First-principles data

PBEsol predicts that the (010) Mn6Ga5Al surface in Cmmm, #65 (d_slab = 11.4 Å) has a work function of 4.6 eV.
r²SCAN+rVV10 predicts that Sb substituting for Te (site 1 of 3) in a sheet of W2SeTe3 (1 in 18) (remark: doubtful) has a work function of 4.8 eV.
LDA predicts that a P-for-Se substitution (next to 2 Mo and 1 Zr) in a sheet of ZrMoSe4 (1 in every 24 substituted) (remark: doubtful: a missing or small moment may come from starting with too little spin, or none) has a work function of 5.8 eV.
PBEsol gives the (100) Ag5Al6 surface in C2/m, #12 (d_slab = 9.3 Å) a work function of 4.2 eV.
HSEsol gives the (100) BaIr2As2 surface in I4/mmm, #139 (d_slab = 8.1 Å) a work function of 3.7 eV.
PBEsol predicts that a (101) film of WSi (slab thickness of about 11 Å) has a work function of 4.8 eV.
r²SCAN+rVV10 gives the (110) Co4Pt5Zn surface in P4/mmm, #123 (d_slab = 5.7 Å) a work function of 5.1 eV.
r²SCAN+SOC predicts that the (11-20) Ti2Ru4PtAl3 surface in R3m, #160 (d_slab = 8.5 Å) has a work function of 4.7 eV.
TM gives a (010) film of Pt2B (thickness ≈ 8 Å, Ni substituted for the outermost Pt) a work function of 4.7 eV.
r2SCAN predicts that a (10-10) film of TiV2 (thickness ≈ 13 Å, Ta substituted for the outermost V) has a work function of 4.0 eV.
BEEF-vdW predicts that the (110) FeRhAl2 surface in P4/mmm, #123 (d_slab = 4.1 Å) has a work function of 4.7 eV.
HSE06 gives the (10-10) Mg5In surface in R32, #155 (d_slab = 7.9 Å) a work function of 3.6 eV.